{"formula": "KBiHf2O6", "sg": "Amm2", "case": "+1.6% biaxial strain in the (001) plane", "xc": "DFT-PBE", "hole effective mass (harmonic mean over directions) [m_e]": 1.832, "avg. in-plane stress (+ = tension) [GPa]": 4.445}
{"formula": "MoSeTe", "sg": "R3m, rhombohedral", "xc": "optB86b-vdW", "hole effective mass (harmonic mean over directions) [m_e]": 1.174}
{"formula": "O₆PbSn₂Sr", "sg": "Amm2, orthorhombic", "case": "+1.5% axial strain in the [010] direction", "xc": "DFT-PBE", "remark": "doubtful", "hole effective mass (harmonic mean over directions) [m_e]": 1.341}
{"formula": "CdCr₂S₄ thiospinel", "case": "+2.25% biaxial (001) strain at constant perpendicular cell length", "xc": "DFT-PBE", "remark": "doubtful", "hole effective mass (harmonic mean over directions) [m_e]": 1.818}
{"formula": "Co₃Li₂NbO₈", "sg": "P6₃mc, hexagonal", "case": "-1.2% axial strain in the [11-20] direction", "xc": "DFT-PBE", "remark": "doubtful", "hole effective mass (harmonic mean over directions) [m_e]": 3.772}
{"formula": "GeBi3SbS7", "sg": "P3m1", "xc": "r²SCAN+rVV10", "hole effective mass (harmonic mean over directions) [m_e]": 0.410}
{"formula": "Mg₃S₄Zn", "sg": "C2/m, monoclinic", "case": "+2.4% biaxial (010) strain at constant perpendicular cell length", "xc": "DFT (LDA)", "hole effective mass (harmonic mean over directions) [m_e]": 0.688}
{"formula": "cubic AlLaO₃", "xc": "r²SCAN+D3(BJ)", "remark": "doubtful", "hole effective mass (harmonic mean over directions) [m_e]": 0.908}
{"formula": "HgTe₃Zn₂", "sg": "Imm2, orthorhombic", "xc": "DFT-PBE", "remark": "doubtful: the gap is so narrow that the bands may be inverted", "hole effective mass (harmonic mean over directions) [m_e]": 0.074}
{"formula": "GaAlBP3", "sg": "C2221", "xc": "DFT-PBEsol", "hole effective mass (harmonic mean over directions) [m_e]": 0.310}
{"formula": "O₄TaY", "sg": "P2₁, monoclinic", "case": "-1% (001) biaxial strain", "xc": "DFT-PBEsol", "hole effective mass (harmonic mean over directions) [m_e]": 1.786, "energy relative to the unstrained structure [meV per atom]": 2.818, "avg. in-plane stress (+ = tension) [GPa]": -3.674}
{"formula": "HfGeO4", "sg": "Cmmm", "xc": "DFT-PBE", "hole effective mass (harmonic mean over directions) [m_e]": 1.753}
{"formula": "MnZnS2", "sg": "Cm", "xc": "mBJ", "remark": "doubtful", "hole effective mass (harmonic mean over directions) [m_e]": 1.225}
{"formula": "Sc5B2N7", "sg": "R3m", "xc": "DFT-PBEsol", "hole effective mass (harmonic mean over directions) [m_e]": 4.615}
{"formula": "alpha-N₄Si₃", "case": "+1% (0001) biaxial strain", "xc": "GFN1-xTB (tight binding)", "hole effective mass (harmonic mean over directions) [m_e]": 2.540}
{"formula": "F₆Rb₂Sn", "sg": "P-3, trigonal", "case": "[0001], [1-100] shear strain component = +5.4%", "xc": "DFT (LDA)", "remark": "doubtful", "hole effective mass (harmonic mean over directions) [m_e]": 6.021}
{"formula": "Ge2ZrSnO6", "sg": "P4/mmm", "xc": "DFT-PBE", "remark": "doubtful", "hole effective mass (harmonic mean over directions) [m_e]": 1.569}
{"formula": "HfO₈Sn₃", "sg": "Cmmm, orthorhombic", "case": "pressure: 1.5 GPa", "xc": "DFT-r2SCAN", "hole effective mass (harmonic mean over directions) [m_e]": 0.984}
{"formula": "Hf2TiGeO8", "sg": "P2", "case": "+1.5% uniaxial strain along [001]", "xc": "DFT-r2SCAN", "remark": "doubtful", "hole effective mass (harmonic mean over directions) [m_e]": 2.956}
{"formula": "MgO₈SnTa₂", "sg": "Amm2, orthorhombic", "case": "+1% biaxial (010) strain at constant perpendicular cell length", "xc": "DFT-PBE", "hole effective mass (harmonic mean over directions) [m_e]": 1.555, "energy relative to the unstrained structure [meV per atom]": 1.440, "avg. in-plane stress (+ = tension) [GPa]": 1.825}
{"formula": "Sn2PtS5Se", "sg": "Cm", "xc": "r²SCAN+rVV10", "hole effective mass (harmonic mean over directions) [m_e]": 0.505}
{"formula": "H₄Mg₃O₅", "sg": "P-3m1, trigonal", "xc": "rev-vdW-DF2", "hole effective mass (harmonic mean over directions) [m_e]": 1.246}
{"formula": "chalcopyrite As₂MgSn", "xc": "WC", "hole effective mass (harmonic mean over directions) [m_e]": 0.102, "Voigt–Reuss–Hill shear modulus [GPa]": 20.76, "Young's modulus E in the Hill approximation [GPa]": 54.80, "elastic stiffness coefficient c11 [GPa]": 68.68, "elastic stiffness coefficient c12 [GPa]": 40.61}
{"formula": "Al₃GaIn₂N₆", "sg": "Cm, monoclinic", "case": "-0.75% (001) biaxial strain", "xc": "DFT-PBE", "remark": "doubtful", "hole effective mass (harmonic mean over directions) [m_e]": 0.596}